Computed values

At the SCAN level, HfZr3N4 in Pmmm shows a density of electronic states g(E) within roughly 0.4 eV on either side of the Fermi level of 0.305 states/eV per atom.
At the optB88-vdW level, Hf at the Ta position (HfTa) (next to 3 S and 4 Se) in monoclinic PdTa2S4Se2 in Cm, No. 8 (16.7% Hf) (remark: doubtful) shows a density of electronic states g(E) within roughly 0.4 eV on either side of the Fermi level of 0.196 states/eV per atom.